Computed values

Crystal & Space group & System & Functional & Remark & Result \\
\hline
BaNi2Si & R-3m & (10-10) surface, 11.6 Å film & PBEsol & - & density of states within about 0.2 eV of the Fermi energy 0.713 states/eV per atom \\
Pd2Sn & P-62m & (10-10) surface, 6.4 Å film & HSE06 & - & density of states within about 0.2 eV of the Fermi energy 0.206 states/eV per atom \\
Zr$_{4}$FeGa(110) & P4/mcc & 4.6 Å thick & r2SCAN & - & density of states within about 0.2 eV of the Fermi energy 1.177 states/eV per atom \\
TiVMo2N4 & P3m1 & (11-20) surface, 4.2 Å film & r²SCAN+SOC & - & density of states within about 0.2 eV of the Fermi energy 0.445 states/eV per atom \\
SrAu3Sn3 & Pmmn & (001) surface, 9.5 Å film & r2SCAN & doubtful & density of states within about 0.2 eV of the Fermi energy 0.299 states/eV per atom \\
δ′-Ti$_{2}$N(101) & I4$_{1}$/amd & 3.7 Å thick & HISS & - & density of states within about 0.2 eV of the Fermi energy 0.439 states/eV per atom \\
Ti$_{6}$In$_{2}$N & - & (111)-oriented slab, roughly 10 angstroms thick, using the ordered phase's crystallographic axes, outermost indium atoms replaced by aluminum & PBEsol & - & density of states within about 0.2 eV of the Fermi energy 1.200 states/eV per atom; near-E$_{F}$ spin polarization 13.07 %; largest atomic spin magnetic moment 0.468 Bohr magnetons \\
Sc2NiIn2Sn4 & Cmmm & - & HISS & - & density of states within about 0.2 eV of the Fermi energy 0.429 states/eV per atom \\